Computed values

When the (10-11) surface of CeAl2Ge2 [P-3m1] (9.7 Å film) is calculated with GGA-PBEsol, the γ_surf is 0.81 J/m^2.

When a tellurium atom occupying a selenium lattice site (Te_{Se}) (site 3 of 3) in trigonal TiMo3S5Se3 [P3m1] (1 in 9) is calculated with rev-vdW-DF2, the substitutional energy is 0.84 eV.